Calculated properties

compound & system & theory & remark & result \\
\hline
*CH$_{3}$C(C)CHCCH$_{3}$ → *CH$_{3}$C(C)CHCCH$_{2}$ + *H over Ru(0001) & - & rev-vdW-DF2 & not checked against measurements & reaction energy with each species adsorbed separately -0.28 eV \\
clean Mo(110) & reaction Si(OH)(OtBu)3 → C12H27O4Si* + H* (by O-H scission; Si(OH)(OtBu)3 = tris(tert-butoxy)(hydroxy)silane), A = 1.12 nm² per cell & r²SCAN+rVV10 & not checked against measurements & annealed-surface reaction energy, separated reactants to adsorbed products -3.62 eV \\
TiN(111), with a full layer of O in the places of the next N, and H on one O in three & reaction O-H* + HfCl4 → O-HfCl3* + HCl, 0.93 nm² cell & rev-vdW-DF2//r²SCAN+rVV10 & not checked against measurements; other bonds change too & adsorbed-product state energy with respect to the isolated reactants -1.36 eV; overall reaction energy, separated reactants to separated products -1.12 eV; ΔE$_{des}$ (gaseous product) 0.24 eV \\
a-SiO$_{2}$ with an OH site density of 4.1 sites/nm² & reaction [C2F3O2]* + Hf(NMe2)4 → NMe2* + [C2F3O2]Hf(NMe2)3 (Hf(NMe2)4 = tetrakis(dimethylamido)hafnium) at a full inhibitor layer of CF3COOH (bound by CF3COOH + OH* → C2O2F3* + H2O; 3.4 per nm²), less one molecule per cell,, A = 1.45 nm² per cell & r²SCAN+rVV10 & not checked against measurements; one patch of a glass that a learned potential made; the slab has a lower form & adsorbed-product state energy with respect to the isolated reactants -1.32 eV \\